Simulation summary

crystal  case  functional  remark  log10 of the bimolecular rate constant in cm³/(molecule·s) at 100 °C (high-pressure limit)  log10 of the bimolecular rate constant in cm³/(molecule·s) at 200 °C (high-pressure limit)  log10 of the bimolecular rate constant in cm³/(molecule·s) at 300 °C (high-pressure limit)  log10 of the bimolecular rate constant in cm³/(molecule·s) at 400 °C (high-pressure limit)
RuF5 + SiH2Cl2 → RuClF4 + SiH2ClF (gas-phase ligand exchange)  -  transition-state theory with Eckart tunneling on PW6B95-D3(BJ)//ωB97X-D3(BJ)  not checked against measurements; overstated, as the saddle lies below the reactants  -9.6  -9.7  -10.2  -10.8
reaction of MoF5 with HCl to form MoClF4 and HF in the gas phase  -  transition-state theory with Eckart tunneling on PW6B95-D3(BJ)//ωB97X-D3(BJ)  the same calculation in ωB97M-V missed its lab check on rates  -14.6  -14.4  -14.2  -14.0
gas-phase reaction HfCp2Cl2 + Si(OH)(NH2)3 → Hf(OSi(NH2)3)Cp2Cl + HCl  second reactant: a molecular model of a silanol on nitride; surface modeled: silicon nitride  transition-state theory with Eckart tunneling on PBE0-D3(BJ)//ωB97X-D3(BJ)  not checked against measurements; overstated, as the saddle lies below the reactants  -15.8  -16.0  -16.1  -16.2
B(CH3)3 + AlCl3 → BCl(CH3)2 + Al(CH3)Cl2 (gas-phase ligand exchange)  -  transition-state theory with Eckart tunneling on CCSD(T)//ωB97X-D3(BJ)  not checked against measurements  -19.4  -18.4  -17.6  -17.1
gas-phase reaction Si(CH3)3(N(CH3)2) + SiH(NH2)3 → SiH(CH3)3 + Si(NH2)3(N(CH3)2)  second reactant: a molecular model of a hydride on nitride; surface modeled: silicon nitride  transition-state theory with Eckart tunneling on ωB97M-V//ωB97X-D3(BJ)  not checked against measurements  -31.4  -28.4  -26.4  -24.9
gas-phase ligand exchange Mo(CH2CHCH2)Cp(CO)2 + AlCl3 → Mo(CH2CHCH2)Cl(CO)2 + AlCpCl2  -  transition-state theory with Eckart tunneling on PBE0-D3(BJ)//ωB97X-D3(BJ)  not checked against measurements; in ωB97M-V at 300 °C it's limited by the products' separation, so only an upper bound  -29.2  -24.6  -21.6  -19.5
gas-phase silyl group transfer between Al(CH3)2Cl and SiH4 producing Al(SiH3)(CH3)Cl and CH4  -  transition-state theory with Eckart tunneling on PW6B95-D3(BJ)//ωB97X-D3(BJ)  not checked against measurements  -31.7  -27.8  -25.2  -23.3
the gas-phase protolysis Ir(CH2CHCH2)(CO)3 + CH3OH → Ir(CH3O)(CO)3 + CH3CHCH2  -  transition-state theory with Eckart tunneling on PW6B95-D3(BJ)//ωB97X-D3(BJ)  the same calculation in ωB97M-V missed its lab check on rates  -25.9  -23.6  -22.0  -20.9
reaction of Nb(CH3)3Cl2 with HCl to form Nb(CH3)2Cl3 and CH4 in the gas phase  -  transition-state theory with Eckart tunneling on r2SCAN-D4//ωB97X-D3(BJ)  the same calculation in ωB97M-V missed its lab check on rates  -16.7  -15.9  -15.4  -15.0
gas-phase reaction MoOF4 + C6H5OH → Mo(OC6H5)(OH)F4  second reactant: a molecular model of a phenolic hydroxyl; surface modeled: an oxidised carbon mask, or a resist  transition-state theory with Eckart tunneling on r2SCAN-D4//ωB97X-D3(BJ) (ωB97X-V for some structures)  not checked against measurements  -24.1  -22.3  -21.1  -20.2
gas-phase abstraction Pt(CH3)2(cod) + H → Pt(CH2)(CH3)(cod) + H2  cod: 1,5-cyclooctadiene  transition-state theory with Eckart tunneling on PW6B95-D3(BJ)//ωB97X-D3(BJ)  not checked against measurements  -12.6  -12.3  -12.0  -11.8
gas-phase reaction HF + cyclo[OSiH2OSiH2OSiH2] → HOSiH2OSiH2OSiH2F  second reactant: a molecular model of a siloxane ring of three Si; surface modeled: silica  transition-state theory with Eckart tunneling on r2SCAN-D4//ωB97X-D3(BJ)  not checked against measurements  -20.6  -18.9  -17.7  -16.9